Crystal	Space group	System	Method	Remark	Result
FeMn	P4/nmm, #129	-	PBEsol	doubtful	DOS near EF (about ±0.2 eV) 1.318 states/eV per atom; spin polarization near the Fermi level 48.61 %; largest on-site spin moment 2.131 μB
W3B4	Immm	-	LDA	doubtful: it includes the strain energy of another functional's geometry	formation energy per atom -0.31 eV atom⁻¹
Ba2Ga2O5	Ima2, #46	fixed Ba2In2O5 cell	SCAN	doubtful	harmonic average of the effective mass of holes over crystal directions 2.322 m_0
CdF4H2	C2/m, #12	pressurized to 5 GPa	HSE06+BSE	-	exciton binding energy (lowest direct state) 1.148 eV; refractive index at 589 nm including excitonic effects 1.544
Ag3CuLiZn4	Imm2, #44	(010) in-plane biaxial strain of +1%	r²SCAN+SOC	-	DOS near EF (about ±0.2 eV) 0.257 states/eV per atom
AlMn2	I4/mmm, #139	(110) in-plane biaxial strain of -0.5%	r2SCAN	-	out-of-plane strain normal to (110) 0.310 %
AuCoIn4Sr2	Amm2, #38	-	vdW-DF-cx	-	calculated bandgap 0.00 eV
AgCu5Mo2Ti2	P4mm, #99	-	PET-OMat-S (machine-learned potential)	without LO-TO splitting	highest phonon wavenumber at q = 0 (without LO–TO splitting) 278 cm⁻¹